Simulation summary

| Formula | System | Method | Largest angle subtended at B by Cl and N [°] | Smallest Cl–B–O valence angle [°] | Largest angle subtended at B by Cl and O [°] | ∠N–B–O [°] |
|---|---|---|---|---|---|---|
| gaseous BCl2(dmae)⁺ | doublet, cation of: dichloro(2-dimethylaminoethoxy)borane | ωB97X-D3(BJ) | 116 | 90 | 118 | 103 |